Computed values

crystal	symmetry	case	theory	result
Ti3Co	Imm2	-	hybrid DFT (HSE06)	mean density of states in a window of roughly ±0.2 eV centred on EF 0.722 states/eV per atom; average electron speed at the Fermi level 2.050 10⁵ m/s
ε-TaN	P-62m	Bi on the Ta site (6-fold site), 1-in-18 replacement	r2SCAN-L	mean density of states in a window of roughly ±0.4 eV centred on EF 0.145 states/eV per atom